| formula | space group | functional | a-axis lattice constant [Å] | lattice parameter b [Å] | cell parameter along the c axis [Å] | ρ [g/cm^3] | ⟨dNN⟩ [Å] | shortest Au–X distance (X in the first shell) [Å] |
|---|---|---|---|---|---|---|---|---|
| orthorhombic Sn₂Au₂CuMn₃ | #38 | DFT-PBE | 4.503 | 5.860 | 10.29 | 10.52 | 2.791 | 2.803 |